SrSiSO2 (space group P4/mmm, no. 123) by SevenNet-l3i5 (machine-learned potential) (remark: doubtful: the cell and its end members may not have kept one structure) -> ΔE_mix vs. Pm-3m SrSiO3 and Pm-3m SrSiS3 334.2 meV/atom